First-principles data

Compound	Symmetry	Case	Theory	Remark	Total magnetization of the cell [Bohr magnetons]	Largest local magnetic moment (spin contribution) [Bohr magnetons]
Na3AlAs2	Ibam, orthorhombic	V(As)^{0}, 48-site supercell	DFT (PBEsol)	-	1	0.052
InAl5As2Sb4	P3m1	Si substituting for Al (site 3 of 5), 1 in 20	r2SCAN+D3(BJ)	doubtful: the moment doesn't fit the electron count, so bands are partly filled on this k-mesh	0.745	0.138